First-principles data

Task: estimate the SevenNet-0 (machine-learned potential) result for Ta2VPd12 (space group I4/m).
Answer: elastic tensor component C44 62.07 GPa, Poisson's ratio (Hill) 0.410, isotropic aggregate V_P 4.324 km/s, polycrystalline shear wave velocity 1.692 km/s and Debye temperature (elastic) 229.4 K

Task: estimate the PET-OMat-S (machine-learned potential) result for RuSn4 (space group P3121).
Answer: elastic tensor component C44 35.11 GPa, Poisson's ratio (Hill) 0.317, isotropic aggregate V_P 3.772 km/s, polycrystalline shear wave velocity 1.953 km/s and Debye temperature (elastic) 226.2 K

Q: What does DFT (PBEsol) give for La3Mg4Y intermetallic (space group P4/mmm)?
A: The elastic tensor component C44 is 40.96 GPa and the Poisson's ratio (Hill) is 0.255.

Task: estimate the MACE-MPA-0 (machine-learned potential) result for CuPt4Ni3 intermetallic (space group I4/mmm).
Answer: elastic tensor component C44 106.8 GPa, Poisson's ratio (Hill) 0.333, isotropic aggregate V_P 4.459 km/s, polycrystalline shear wave velocity 2.233 km/s and Debye temperature (elastic) 313.4 K